Computed values

## monoclinic ZrO2 in P21/c, Au on Zr's site, net spin 0 μB at charge -1 and 1 μB at charge -2
r²SCAN results
remark: the host also self-traps holes; such values missed their lab check
full width at half maximum of the emission band at 0 K for hole capture at charge -2: 0.55 eV

## 4H-carborundum, Mg_{Si}–V_{Si} center, both defects at cubic (k) sites of the Si sublattice, net magnetic moment 0 μB at q = 0 and 1 μB at q = -1, not the lowest-energy form but a metastable one at q = -1
HISS results
remark: the same atoms are lower as another defect; the spin is unsure; may be a broken-symmetry spin state; such values missed their lab check
PL FWHM (0 K, electron capture, initial charge 0): 0.42 eV
full width at half maximum of the emission band at 0 K for hole capture at charge -1: 0.45 eV

## hafnium zirconate in #7, Ti_{Hf}, total spin moment of 1 μB in the -1 charge state and 2 μB in the -2 charge state
HISS results
remark: the host also self-traps holes; such values missed their lab check
full width at half maximum of the emission band at 0 K for hole capture at charge -2: 0.60 eV

## α-quartz silicon dioxide, Tc_{Si}, total spin moment of 2 μB in the +1 charge state and 1 μB in the 0 charge state
HSE results
remark: the spin is unsure; such values missed their lab check
PL FWHM (0 K, electron capture, initial charge +1): 0.57 eV
full width at half maximum of the emission band at 0 K for hole capture at charge 0: 0.60 eV

## monoclinic hafnium dioxide in #14, V_{O}–H_{i} center, on O bonded to 3 Hf at 2.08 Å on average, magnetization 1 μB per cell at charge +2 and 0 μB per cell at charge +1, not the lowest-energy form at charge +1
HISS results
remark: one charge is never the lowest (negative U); the pair isn't bound at some charges; such values missed their lab check
PL FWHM (0 K, electron capture, initial charge +2): 0.48 eV

## zinc-blende SiGe, P_{Si}–V_{Si} center, chemically ordered alloy, total spin moment of 0 μ_B in the +1 charge state and 1 μ_B in the 0 charge state
HISS results
remark: the same atoms are lower as another defect; the spin is unsure; a lower electronic state was found; such values missed their lab check
PL FWHM (0 K, electron capture, initial charge +1): 0.08 eV

## α-aluminium oxide in #167, Mo_{Al}, total spin moment of 2 μB in the +1 charge state and 3 μB in the 0 charge state
HISS results
remark: such values missed their lab check
PL FWHM (0 K, electron capture, initial charge +1): 0.79 eV
full width at half maximum of the emission band at 0 K for hole capture at charge 0: 0.77 eV

## rutile (titania), W_{Ti}, total spin moment of 1 μB in the +1 charge state and 2 μB in the 0 charge state
DD-r2SCAN results
remark: depends on the cell's size; the host also self-traps holes; such values missed their lab check
full width at half maximum of the emission band at 0 K for hole capture at charge 0: 0.54 eV

## wurtzite gallium(III) nitride, Fe_{Ga}–N_{i} center, total spin moment of 4 μB in the +2 charge state and 3 μB in the +1 charge state
DD-r2SCAN results
remark: may be a broken-symmetry spin state; such values missed their lab check
PL FWHM (0 K, electron capture, initial charge +2): 0.49 eV

## bixbyite indium sesquioxide in #206, Ti_{In}–V_{In} center, In sites: CN = 6 to O, d_avg = 2.18 Å, and CN = 6 to O, d_avg = 2.19 Å, M = 1 μB (q = +1), 0 μB (q = 0)
DD-r2SCAN results
remark: one charge is never the lowest (negative U); the host also self-traps holes; such values missed their lab check
full width at half maximum of the emission band at 0 K for hole capture at charge 0: 0.52 eV

## rutile germanium oxide in #136, V_{Ge}, total spin moment of 2 μB in the -2 charge state and 1 μB in the -3 charge state
DD-r2SCAN results
remark: such values missed their lab check
PL FWHM (0 K, electron capture, initial charge -2): 0.68 eV

## β-trisilicon tetranitride, Tc_{Si}, μ_tot(q = -2) = 1 μB, μ_tot(q = -3) = 0 μB, q = -3 in a metastable atomic configuration
HISS results
remark: one charge is never the lowest (negative U); a lower electronic state was found; such values missed their lab check
full width at half maximum of the emission band at 0 K for hole capture at charge -3: 0.51 eV

## diamond (carbon), Nb_{C}, total spin moment of 0 μB in the +1 charge state and 1 μB in the 0 charge state
DD-r2SCAN results
remark: such values missed their lab check
PL FWHM (0 K, electron capture, initial charge +1): 0.19 eV

## wurtzite zinc(II) oxide, Ag_{Zn}–V_{Zn} center, total spin moment of 0 μB in the -1 charge state and 1 μB in the -2 charge state
DD-r2SCAN results
remark: a lower electronic state was found; such values missed their lab check
PL FWHM (0 K, electron capture, initial charge -1): 0.40 eV
full width at half maximum of the emission band at 0 K for hole capture at charge -2: 0.36 eV

## diamond cubic elemental silicon in #227, Zn_{Si}–Cr_{i} center, total spin moment of 4 μB in the 0 charge state and 5 μB in the -1 charge state
HISS results
remark: such values missed their lab check
PL FWHM (0 K, electron capture, initial charge 0): 0.10 eV

## cubic magnesia in #225, Hg_{Mg}, total spin moment of 1 μB in the -1 charge state and 0 μB in the -2 charge state
r²SCAN results
remark: such values missed their lab check
full width at half maximum of the emission band at 0 K for hole capture at charge -2: 0.67 eV